First-principles data

Within HSE06, an Ir interstitial (Irᵢ) in α-quartz silicon dioxide (No. 154) (charge state +2, total spin 1/2, approximate point group C1) is found to have a combined contribution of all iridium atoms to the net spin magnetisation of 0.85 electrons, a combined contribution of all oxygen atoms to the net spin magnetisation of 0.14 electrons and a combined contribution of all silicon atoms to the net spin magnetisation of 0.00 electrons.

Within r²SCAN on HSE06 geometries, an Ir interstitial (Irᵢ) in β-silicon nitride (charge state 0, total spin 1/2, approximate point group C1) is found to have a combined contribution of all iridium atoms to the net spin magnetisation of 0.78 electrons, a combined contribution of all nitrogen atoms to the net spin magnetisation of 0.22 electrons and a combined contribution of all silicon atoms to the net spin magnetisation of 0.00 electrons.

Within PBEsol on HSE06 geometries, Ir at the Ti position (Ir_Ti) in rutile titania (No. 136) (charge state +3, spin S = 1, roughly D2h local symmetry) (remark: the ground state is unsure) is found to have a combined contribution of all iridium atoms to the net spin magnetisation of 0.89 electrons, a combined contribution of all oxygen atoms to the net spin magnetisation of 1.03 electrons and a combined contribution of all titanium atoms to the net spin magnetisation of 0.08 electrons.